Computed values

Q: What does r2SCAN give for intermetallic Lu2MnCo3 (space group #166)?
A: The density is 10.43 g/cc, the cohesion energy is 4.55 eV/atom and the electronic density of states at the Fermi level N(EF) is 0.59 per eV per atom.

Q: What does r2SCAN give for the europium magnesium fluoride EuMg2F6 (space group #123)?
A: The density is 4.27 g/cc, the energy above the convex hull of competing phases is 37 meV/atom and the cohesion energy is 5.09 eV/atom.